When the neutral N interstitial (Nᵢ) in Ta₃TiC₂Sn₂ in No. 156 (32-site supercell) is calculated with v2-sregTM, the mean density of states in a window of roughly ±0.4 eV centred on E_F is 0.463 states/eV per atom. When Nb₂Fe₃Co in No. 166 is calculated with hybrid DFT (HSE06), the mean density of states in a window of roughly ±0.4 eV centred on E_F is 0.590 states/eV per atom, the spin polarization near E_F is 58.16 % and the maximum local spin moment is 3.111 μB. We ran DFT (PBEsol) on a neutral Te antisite on the S site (TeS) (site 2 of 5) in Zn₈S₅Te₃ in No. 8 (32 atoms per supercell, pure elements as reference) (remark: doubtful: it relaxed to a cell whose proportions differ from the given one's by over 8%) and found that its E_f is 1.11 eV. We ran BEEF-vdW on the (010) surface plane of FrSeO₂F in No. 11 (13.2 Å thick film) and found that its electron affinity χ is 2.92 eV. When a (110)-oriented slab of Ta₃Pt₄ (~7 Å thick, outermost Ta replaced by Nb) is calculated with hybrid DFT (HSE06), the calculated energy gap is 0.00 eV. When CdHgV₂O₆ in No. 1 is calculated with rev-vdW-DF2, the average Cd nearest-neighbor distance is 2.273 Å. When the (101̄0) surface plane of Fe₇Co₂ in No. 164 (6.9 Å thick film) is calculated with DFT (r2SCAN), the WF is 4.20 eV. We ran HISS on Y5ErO9 in P31m (middle pair) and found that its net spin magnetic moment per cell is 6 μB and its maximum local spin moment is 2.957 μB.